DFT results

With MACE-MPA-0 (machine-learned potential), we obtain for orthorhombic Ti12CO3N2 (Cmm2) (remark: doubtful: the cell and its end members may not have kept one structure) a mixing enthalpy with respect to P42/mnm Ti6C2N and P42/mnm Ti6O2N of -4.428 meV atom⁻¹.
With MACE-MPA-0 (machine-learned potential), we obtain for orthorhombic Ti12C3ON2 (Cmm2) (remark: doubtful: the cell and its end members may not have kept one structure) a mixing enthalpy with respect to P42/mnm Ti6C2N and P42/mnm Ti6O2N of -7.257 meV atom⁻¹.